Task: estimate the DFT (PBEsol) result for Ga₂V (space group Fddd).
Answer: calculated bandgap 0.00 eV

As measured, unstrained CaTiO3 (Pnma) has a band gap of 3.6 eV (approximate).
Q: What does hybrid DFT (HSE06) give for tetragonal calcium titanium trioxide (+0.75% shear deformation between [100] and [001])?
A: The calculated bandgap is 3.81 eV.

Q: What does mTASK give for SnCr₂CdO₆ (space group R3)?
A: The calculated bandgap is 1.85 eV.

Q: What does DD-r2SCANH give for COSe (space group R3m)?
A: The calculated bandgap is 7.43 eV.

Q: What does hybrid DFT (HSE06) give for CaYFe2O5 (space group P4/mmm)?
A: The calculated bandgap is 0.00 eV.

Q: What does HSE12s+SOC give for LuBaP₂O₈ (space group P-3m1) (under an applied pressure of 8 GPa)?
A: The calculated bandgap is 0.00 eV.

Q: What does hybrid DFT (HSE06) give for ScB₂C (space group Pmma)?
A: The calculated bandgap is 0.00 eV.

Task: estimate the hybrid DFT (HSE06) result for AlGa₄CuTe₈ (space group P-42m).
Answer: calculated bandgap 1.07 eV